alpha-Sr3(PO4)2: theory against experiment

### Density
| source | value | notes |
|---|---|---|
| r2SCAN+rVV10 | 4.59 g/cm³ | calculated |
| HSE06 hybrid DFT | 4.49 g/cm³ | calculated |
| DFT (PBE) | 4.37 g/cm³ | calculated |
| DFT-LDA | 4.742 g/cm³ | calculated |
| r2SCAN meta-GGA | 4.52 g/cm³ | calculated |
| DFT (PBEsol) | 4.567 g/cm³ | calculated |
| experiment | 4.53 g/cm³ | trigonal |